Formula  Case  Method  Remark  Initial-state chemical shift of the O 1s binding energy from its mean in the defect-free film [eV]  Defect-induced initial-state shift in the O 1s binding energy of the same atom [eV]
amorphous In-Ga mixed oxide with a molar In-to-Ga ratio of 2:1  O atom (bonded to 2 In and 1 Ga; 3.76 Å from the defect) at interstitial H (charge -1; as H on metal; nearest metals Ga at 1.6 Å, In at 2.3 Å, In at 2.9 Å, In at 3.5 Å and In at 3.6 Å)  r2SCAN  not checked against measurements; a learned potential made the glass; usually not the lowest form at this charge; includes a lasting rearrangement of the glass; without the cell's charged background, about 0.2 eV higher per unit of positive charge; with the core hole its sign may differ  -0.26  -0.16
amorphous mixed oxide of indium, gallium and zinc in the atomic proportions 5:1:6  O atom (bonded to 2 In and 2 Zn; 3.67 Å from the defect) at an O vacancy holding one H (charge -1; as H on metal; the missing O was bonded to 2 In and 2 Zn; nearest metals Zn at 1.8 Å, In at 1.9 Å, In at 1.9 Å, Zn at 2.5 Å and Zn at 3.1 Å)  r2SCAN  not checked against measurements; a learned potential made the glass; the structure isn't a minimum in HSE06; metals trap two of the electrons, and in HSE06 such forms are almost never as stable as charge +1; without the cell's charged background, about 0.2 eV higher per unit of positive charge; with the core hole its sign may differ  0.06  -0.10